First-principles data

Compound  Symmetry  Case  Theory  Electron affinity χ [eV]
LaYBi2  R-3m  (11-20) surface, 9.1 Å film  DFT-HSE06  3.65
triclinic InSeO3F (010) surface  P-1  slab thickness = 12.4 Å  DFT-HSE06  3.83